r2SCAN predicts that a neutral Ta-on-W antisite (next to 8 W) in TaW8 in I4/mmm (27-atom cell, Ta-rich) has an E_form of -0.4 eV.
r2SCAN gives Dy2IrRu3Si4 in C222 a DOS within ~0.4 eV of EF of 0.738 states/eV per atom, a spin polarization around the Fermi energy of -44.14 % and a highest spin moment of any atom of 4.663 μB.
r²SCAN+D3(BJ)-ATM predicts that a neutral tantalum vacancy (VTa) (6-fold site) in Ta2W2S7Te in P1 (vs. pure elements, 24 atoms/cell) (remark: doubtful: it includes the strain energy of another functional's geometry) has an E_form of 6.4 eV.
r²SCAN+rVV10 gives an antimony atom occupying a zirconium lattice site (SbZr) in ordered Zr0.5Ti0.5Te2 in P2/m (site fraction 1/4) a substitution energy of 3.2 eV.
PBEsol gives Au4AgSn in C2/m a formation energy per atom of -0.1 eV per atom.
PBEsol gives a carbon atom occupying a nitrogen lattice site (CN) in HfTiN in P3m1 (site fraction 1/9) a DOS within ~0.4 eV of EF of 0.773 states/eV per atom.
r²SCAN+D3(BJ) gives Hf2ZrVS8 in P2/m a DOS within ~0.4 eV of EF of 0.243 states/eV per atom, a spin polarization around the Fermi energy of 72.86 % and a highest spin moment of any atom of 1.231 μB.
HSE03 predicts that the (110) surface of Ta4MoCr in P4/mmm (6.7 Å film) has a calculated bandgap energy of 0.0 eV.
PBEsol gives the Ba3Se2Po (10-10) surface in P-3m1 (16.4 Å thick layer) a surface energy γ of 0.8 J/m2.
PBEsol+DMFT predicts that LaMoN2 in P4/mmm has a maximum long-time d-shell magnetic moment in the paramagnetic phase of 0.178 μB, a maximum equal-time d-shell moment of 1.736 μB and a quasiparticle mass enhancement 1/Z of 1.154.
HSE06 gives a neutral silver vacancy (VAg) in Ag2TcI6 in R-3 (vs. pure elements, 36 atoms/cell) (remark: doubtful: it includes the strain energy of another functional's geometry) an E_form of 0.6 eV.
r²SCAN+SOC gives the Mg5Pt3 (101) surface in I4/mcm (7.0 Å thick layer) (remark: doubtful) a DOS within ~0.2 eV of EF of 0.352 states/eV per atom.
GAM gives the Zr4NiP (101) surface in P4/mcc (8.1 Å thick layer) a work function φ of 3.3 eV.
LAK gives W substituting for Ta (site 2 of 2) in K2BaTa3O9 in P-3m1 (1 in 6) a DOS within ~0.4 eV of EF of 0.166 states/eV per atom.
r2SCAN predicts that Zr4GaSnN2 in P-6m2 has a lattice parameter along the a axis of 3.281 Å and a unit-cell parameter c of 14.32 Å.
PBEsol gives a neutral cadmium-on-zinc antisite defect (CdZn) in Mg3CdZn2O6 in C222 (vs. pure elements, 24 atoms/cell) an E_form of 1.1 eV.
PBEsol gives a sheet of HfZr2S3Se3 a valence band maximum below the vacuum level of 5.7 eV.
PBEsol predicts that the Au3In3BiSb2 (11-20) surface in P3m1 (6.9 Å thick layer) has a calculated bandgap energy of 0.0 eV.
r²SCAN+rVV10 predicts that HfCu2 in P6/mmm has a formation energy per atom of -0.1 eV per atom.
PBEsol gives Au substituting for Fe (next to 3 Co, 7 Fe and 4 Ge) in Fe4CoGe2 in R-3m (1 in 16) a substitution energy of 1.4 eV.
MS1 predicts that a thin (11-20)-oriented layer of titanium monoselenide (TiSe) (≈8 Å thick, Se → Te substitution at the outermost Se sites) has a work function φ of 4.0 eV.
PET-OMat-S (machine-learned potential) predicts that the (100) surface of uranium dibismuthide (UBi2) in P4/nmm (8.8 Å thick layer) (remark: not the ground state) has a surface energy γ of 0.7 J/m2.
rVV10 predicts that a two-dimensional structure of V2Sn2S3Se5 in Cm (2-layer) (remark: doubtful) has a work function φ of 5.8 eV.
In experiments on HfB (phase not stated), the formation enthalpy is -47 kcal/mol (298 K). r²SCAN+SOC predicts that hafnium monoboride (HfB) in Cmcm (remark: doubtful: it includes the strain energy of another functional's geometry) has a formation energy per atom of -0.8 eV per atom.